Simulation summary

Task: estimate the rev-vdW-DF2 result for an antiparallel bilayer of Sb2Te3 midway between AbCaB CbAcB and AbCaB AcBaC stacking (sites lettered from the bottom, anions in capitals) (remark: not checked against measurements; sensitive to the choice of valence shells).
Answer: energy relative to AbCaB CbAcB stacking 35.78 meV per unit cell and interlayer spacing between the facing atomic planes 3.064 Å